DFT results

| formula | case | method | remark | energy of mixing from Pt4SeS7 and Zr4SeS7 as such sheets [meV/atom] |
|---|---|---|---|---|
| Zr₃PtSeS₇ | two-dimensional crystal | r2SCAN | doubtful: the cell and its end members may not have kept one structure | 79.86 |